Calculated properties

elemental silicon-I, substitutional S dopant, charge +1, spin 1/2, about C3v symmetry, nucleus: Si with 4 Si at 2.35 to 2.37 Å, 3.76 Å from the atom with the most spin, mean of 6 alike | r²SCAN on HSE06 geometries (remark: the isotropic part lacks core polarization) | isotropic hyperfine constant a(²⁹Si) -9.44 MHz | silicon-29 dipolar hyperfine coupling constant (A∥ − A<sub>iso</sub>)/2 -0.59 MHz
4H-carborundum, O-for-C substitution neighboring an O-for-C substitution, 4H polytype, charge +1, spin 1/2, on the hexagonal site of C and the hexagonal site of C, about C1 symmetry, nucleus: Si with 1 O at 1.68 Å, 2 C at 1.87 to 1.88 Å and 1 Si at 2.36 Å, 3.06 Å from the atom with the most spin | HSE (remark: this charge is never the stable one; the isotropic part lacks core polarization) | isotropic hyperfine constant a(²⁹Si) -54.3 MHz | silicon-29 dipolar hyperfine coupling constant (A∥ − A<sub>iso</sub>)/2 -9.49 MHz